Calculated properties

According to ωB97M-V//ωB97X-D3(BJ), the gas-phase ion-pair formation e⁻ + ScPhCl2 → ScCl2⁺ + Ph⁻ + e⁻ (remark: not checked against measurements) has a thermochemical threshold at 0 K of 9.47 eV.
At the r2SCAN ΔSCF on HSE06 geometries level, a Hf atom (bonded to 6 O at 2.01 to 2.23 Å; 2.3 Å from the defect's centre; 0.4 Å into the amorphous HfO2 from the interface) at an O vacancy (charge 0; 0.9 Å into the amorphous InGaZnO4 from the interface) in a stack of amorphous HfO2 on an amorphous InGaZnO4 substrate (remark: atoms' shifts narrowly missed their lab check; one small model of the interface; the frozen core made Hf's shifts 21% too large in test molecules) shows a Hf 4f CLS vs. mean BE inside defect-free a-HfO2 of -0.17 eV.
At the r2SCAN+rVV10 with HSE06 band edges level, an interstitial Fe atom in MgZnSe2 (space group P-4m2) (an ordered alloy, with the pure elements as reservoirs) (remark: a lower state may be missing; not checked against measurements) shows a defect formation energy at mid-gap of 2.01 eV and a lowest-formation-energy charge state at midgap of 1 e.
According to HSE06, Hf at the In position adjacent to a Ga vacancy in InGaZnO4 (space group P2/m) (with its cations ordered, on the In site with 6 O neighbours at a mean 2.19 Å, net spin 1 μB at charge +1 and 2 μB at charge 0, in a metastable form at charge +1) (remark: may be a broken-symmetry spin state; one charge is never the lowest (negative U)) has a donor level (0/+) above Ev of 0.42 eV and a donor level (0/+) below Ec of 2.60 eV.
At the LC-ωPBE-D3(BJ)/SMD//B3LYP-D4 level, breaking of the Si–N bond in the SiCN model compound Si(CH3)(NH2)2-NHSiH3 by HF combined with H3PO4 under aqueous conditions (3 further explicit waters, etchant at 1 mol/L, its parts already together, associative path) (remark: this method missed its lab check) shows a relative Gibbs energy of the pre-reactive complex (25 °C, separated reactants as zero) of -25.9 kJ/mol, a G_rel of the 1st TS (forming Si–F bond, 25 °C, zero at separated reactants) of -14.6 kJ/mol, a G(first intermediate, adduct) − G(separated reactants) at 25 °C of -71.7 kJ/mol, a ΔG(separated reactants → adduct Int2) at 25 °C of -40.1 kJ/mol, a ΔG(TS3) vs. separated reactants (Si–O formation, H transfer, 25 °C) of -31.1 kJ/mol and a G_rel of the 3rd intermediate (adduct, T = 25 °C, zero at isolated reactants) of -101.8 kJ/mol.
At the CCSD(T)//ωB97X-D3(BJ) level, the gas-phase ligand exchange TiF4 + GeH4 → TiHF3 + GeH3F (remark: not checked against measurements) shows a ΔrH(298 K) of 143.6 kJ/mol.
According to r²SCAN, a Ga atom (bonded to 4 O at 1.82 to 1.86 Å) (the highest in coupling of 3 such) in amorphous Ga-Zn oxide (Ga:Zn = 5:1) (defect-free, quenched sample 3) (remark: such values missed their lab check; a learned potential made the glass) has a C_Q (e²qQ/h) of ⁷¹Ga of 15.4 MHz and a η (EFG) of 0.81.
According to r²SCAN, As on Te's site next to a vacancy of Cd in zinc-blende CdTe (space group F-43m) (in its lowest form at each charge) (remark: not checked against measurements) has a relaxation volume for q = -2, EF at the VBM of -34.2 Å³, a V_rel (q = -2, EF = CBM) of -59.8 Å³, a biaxial strain coefficient of the formation energy ((001) plane, tensile strain positive) in charge state -2, Fermi energy at the valence-band maximum of 56 meV/%, a dE_f/dε for uniaxial stress ∥ [110] (ε > 0 in tension, q = -2, EF = E_VBM, min. over orientations) of 23 meV/% and a maximum strain derivative of the defect formation energy over orientations, uniaxial tension along [110], charge state -2, Fermi level at the VBM of 34 meV/%.
According to ωB97X-D3(BJ), the gas-phase protolysis Co(acac)2 + CH3CH(CH3)OH → Co(CH3CH(CH3)O)(acac) + Hacac (Hacac: acetylacetone (enol), acac: acetylacetonate) has a S(products) − S(reactants) at 298 K and 1 bar of 32.3 J/(mol K) and a zero-point energy correction to the reaction enthalpy of -0.6 kJ/mol.
According to RPBE ΔSCF on r2SCAN+rVV10 geometries, an O atom (bonded to W, and to 3 Mo of the surface) of intact adsorbed WOCl4 on bare Mo(110) (coverage 0.89 per nm²) (remark: its lab check passed, but had no case like this; partly dissociated, with a bond stretched by over 18%; at best metastable, as a reacted form is lower) has an EB(O 1s) (EF = 0, calibrated to one experimental line) of 530.88 eV.
According to DD-PBE0 on HSE06 geometries, Cr at the B position in cubic BN (charge -2, spin 5/2, about Td symmetry, nucleus: N with 4 B at 1.56 to 1.57 Å, 4.69 Å from the atom with the most spin, mean of 4 alike) has a ¹⁴N isotropic hyperfine coupling constant of 0.68 MHz, a ¹⁴N dipolar HFCC A_dip (A∥ = A_iso + 2A_dip) of 0.04 MHz, a ¹⁴N quadrupole coupling constant e²qQ/h of 0.06 MHz and a Voronoi atomic spin population ρ of 0.001 electrons.
At the r²SCAN level, an unsupported 0.87-nm-thick nanosheet with (111) faces, made of TiSi2 (space group Fddd) (with a the shortest axis and c the longest, 14 atomic layers, both faces Si-terminated and cut 0.28 Å above the next Si layer, with 4.4 O atoms/nm² adsorbed in an ordered layer on the top face, 300 K, current along [10-1]) (remark: not checked against measurements; partly reconstructed from the ideal cut) shows a width-normalised Sharvin conductance GSh/W of 3.96 G₀/nm, a G_ballistic/A of 0.354 ×10¹⁵ S/m², a specific ballistic conductance (G/A) divided by its bulk value of 0.607 and a σ/σ_bulk in the constant relaxation time approximation with τ = τ_bulk of 0.284.